Simulation summary

compound, space group, theory, electron work function [eV]
orthorhombic LiCuAl(110) surface, Imma, r²SCAN, 4.1